First-principles data

- CoMnSe2Zr2 (R3m, No. 160), -1% biaxial strain in the (0001) plane: DFT (LDA) (remark: doubtful) N(E) within ~0.2 eV of EF 0.069 states/eV per atom
- O4TaW (Cmmm, No. 65): revTPSS (remark: doubtful: it includes the strain energy of another functional's geometry) enthalpy of formation -2.11 eV atom⁻¹
- ordered Mg0.2Zn0.8O (I-4, No. 82), -1% biaxial strain in the (001) plane: rigid-ion Morse (force field) V/N 11.7 Å³ per atom
- As3LaSb2 (P-6m2, No. 187), +1.5% biaxial strain in the (10-10) plane: DFT (LDA) total energy per atom referenced to zero strain 3.561 meV atom⁻¹, mean in-plane stress (negative in compression) 1.584 GPa